Computed values

* cubic BaF₂ (111) covered by hexagonal Ti (0001): r2SCAN+rVV10 (remark: this method failed a lab check: work of separation) work of separation (WoS) 1.02 J/m²